We ran PBEsol on In4Se3S (space group Pm-3m, no. 221) (-1.5% uniaxial strain parallel to [111]) and found that its softest optical mode frequency at q = 0 (negative if unstable) is 34.26 cm^-1.
When tantalum niobium nitride (Ta3NbN4) (space group Pmm2, no. 25) is calculated with PET-OMat-S (machine-learned potential), the softest optical mode frequency at q = 0 (negative if unstable) is 141.9 cm^-1.